We ran r²SCAN on cubic diamond (C) and found that its lattice constant a is 3.560 Å, its density is 3.536 g/cm³, its mean distance to the nearest neighbour is 1.542 Å, its shortest distance from C to its first shell of neighbours is 1.542 Å and its longest distance from C to its first shell of neighbours is 1.542 Å. In the lab, C (Fd-3m) shows a = 3.567 Å (diamond, 298 K, recovered after high-pressure laser heating, powder XRD) and a density of 3.51 g/cm³ (diamond, 298 K, type I).
We ran GGA-PBE on δ-NbN (at 8 GPa) and found that its lattice constant a is 4.382 Å, its density is 8.438 g/cm³, its mean distance to the nearest neighbour is 2.191 Å, its shortest distance from N to its first shell of neighbours is 2.191 Å, its longest distance from N to its first shell of neighbours is 2.191 Å and its change in volume is -2.426 %. When NbN (fcc, Fm-3m) at ambient pressure is measured, a = 4.392 Å (stoichiometric) and the density is 8.4 g/cm³ (298 K).
We ran GGA-PBE on VNiSn (Cmcm) and found that its lattice constant a is 4.416 Å, its lattice constant b is 7.617 Å and its lattice constant c is 5.469 Å.
We ran GGA-PBEsol on LiCuO$_2$ (No. 12) and found that its lattice constant a is 5.728 Å, its lattice constant b is 2.701 Å, its lattice constant c is 5.508 Å, its density is 4.581 g/cm³, its mean distance to the nearest neighbour is 1.897 Å and its β of the conventional cell is 119.3 °.
When GaSb is calculated with GGA-PBE, the lattice constant a is 6.215 Å, the density is 5.298 g/cm³, the mean distance to the nearest neighbour is 2.691 Å and the shortest distance from Ga to another atom is 2.691 Å. Experiment gives GaSb (F-43m) a = 6.095 Å (diamond-like) and a density of 5.61 g/cm³ (cubic).
When Li2TiF6 (P42/mnm) is calculated with GGA-PBEsol, the lattice constant a is 4.642 Å, the lattice constant c is 8.921 Å, the density is 3.037 g/cm³, the mean distance to the nearest neighbour is 1.904 Å, the shortest distance from Ti to its first shell of neighbours is 1.871 Å and the longest distance from Ti to its first shell of neighbours is 1.879 Å. As measured, it has a = 4.63 Å (trirutile).
We ran rVV10 on B$_2$NAs (No. 12) ((001) in-plane biaxial strain of -1%) and found that its lattice constant a is 12.98 Å, its lattice constant b is 2.636 Å, its lattice constant c is 5.392 Å, its density is 4.141 g/cm³, its mean distance to the nearest neighbour is 1.639 Å and its shortest distance from N to its first shell of neighbours is 1.447 Å.
When Ga2TeSe (R3m) (-0.5% biaxial strain in the (0001) plane) is calculated with PBE+D3(BJ), the lattice constant a is 3.919 Å, the lattice constant c is 24.39 Å, the density is 5.313 g/cm³, the mean distance to the nearest neighbour is 2.514 Å, the shortest distance from Se to its first shell of neighbours is 2.527 Å and the longest distance from Se to its first shell of neighbours is 2.527 Å.
When TaNb5P6 (R32) (at 3 GPa) is calculated with GGA-PBE, the lattice constant a is 5.722 Å, the lattice constant c is 19.99 Å, the density is 7.306 g/cm³, the mean distance to the nearest neighbour is 2.532 Å and the mean distance from the P site to its 6 nearest neighbours is 2.532 Å.
When trigonal CdGeSb2Te5 (#156) (-2.25% biaxial strain in the (0001) plane) is calculated with rev-vdW-DF2, the lattice constant a is 4.223 Å, the lattice constant c is 17.31 Å, the density is 6.624 g/cm³, the mean distance to the nearest neighbour is 2.994 Å, the shortest distance from Cd to its first shell of neighbours is 3.001 Å and the longest distance from Cd to its first shell of neighbours is 3.025 Å.
When InAlPAs (No. 25) is calculated with GGA-PBE, the lattice constant a is 4.107 Å, the lattice constant b is 4.137 Å, the lattice constant c is 5.846 Å, the density is 4.140 g/cm³, the mean distance to the nearest neighbour is 2.476 Å and the shortest distance from Al to its first shell of neighbours is 2.422 Å.
When MnGeO$_4$ (No. 65) ((001) in-plane biaxial strain of +2%) is calculated with GGA-PBE, the lattice constant a is 6.431 Å, the lattice constant b is 6.474 Å, the lattice constant c is 2.860 Å, the density is 5.343 g/cm³, the mean distance to the nearest neighbour is 1.891 Å and the shortest distance from Ge to its first shell of neighbours is 1.891 Å.